amorphous SiO2 with 4.1 OH per nm², reaction O-H* + Ru(acac)2(CO)2 → O-Ru(acac)(CO)2* + Hacac (Ru(acac)2(CO)2 = bis(acetylacetonato)dicarbonylruthenium) at a full inhibitor layer of bis(dimethylamino)dimethylsilane (bound by SiMe2(NMe2)2 + H* → SiC4H12N* + C2H7N; 2.1 per nm²), 1.45 nm² cell | ωB97M-V//r2SCAN+rVV10 (remark: not checked against measurements; a structure isn't fully relaxed; one patch of a glass that a learned potential made; the slab has a lower form; the top may be a constrained point on the way into the layer) | apparent activation energy relative to the separated reactants: 1.24 eV | change in transition-state energy on inhibition, inhibited minus uninhibited, most favourable site on each surface: 1.47 eV